[SCAN] NaTaOCl4, V_Na^0 center in a sheet, 28-atom host supercell: work function Φ = 8.19 eV
[MS-B86bl] Ta3W2Ru(101) (space group #123), 12.1 Å thin film: work function Φ = 3.66 eV
[HSE12s] BaCu2Ga5(010) (space group #71), 7.1 Å thin film: work function Φ = 3.66 eV
[DFT-HSE06] Sn5S6Se4, As substituting for S (site 2 of 3) in a sheet, 1 in 12: work function Φ = 6.48 eV
[SOGGA] Ni2As(111) (space group #225), 12.5 Å thin film: work function Φ = 4.71 eV
[DFT-r2SCAN] Hf2Se3(010) (space group #15), 22.3 Å thin film: work function Φ = 3.95 eV
[AM05] YBiSe(100) (space group #129), 6.3 Å thin film: work function Φ = 4.24 eV
[DFT-r2SCAN] YbNiAl (space group P-62m), (10-10) surface, 17.1 Å film: work function Φ = 2.88 eV
[DFT (LDA)] Mg2Ga(10-10) (space group #189), 20.1 Å thin film: work function Φ = 4.00 eV
[DFT-HSE06] MnCo3Ga2(010) (space group #65), 11.9 Å thin film (remark: doubtful): work function Φ = 4.56 eV
[DFT-PBEsol] CaMgGa3(100) (space group #119), 8.5 Å thin film: work function Φ = 3.74 eV
[r²SCAN+SOC] ScZr4N4(001) (space group #87), 4.5 Å thin film: work function Φ = 2.50 eV
[DFT-HSE06] IrSbAs, (001) slab, with a thickness of about 9 Å, orientation given in the ordered crystal's own axes: work function Φ = 4.70 eV
[MS-B86bl] Hf2Ge (space group I4/mcm), (101) surface, 6.1 Å film: work function Φ = 3.28 eV
[SG4] Sr2Au3Al6(10-10) (space group #189), 20.6 Å thin film: work function Φ = 3.07 eV
[HISS] Sc5RhPd4(110) (space group #123), 9.2 Å thin film: work function Φ = 3.70 eV